{"compound": "RuTiY2Si2", "space_group": "P-4m2", "method": "r2SCAN meta-GGA", "plasma frequency [eV]": 3.14, "rms Fermi velocity [×10⁵ m/s]": 3.81, "resistivity times mean free path [×10⁻¹⁶ Ω m²]": 19.7, "lowest plasma frequency [eV]": 2.39, "highest plasma frequency [eV]": 3.45, "resistivity times mean free path along best axis [×10⁻¹⁶ Ω m²]": 16.8}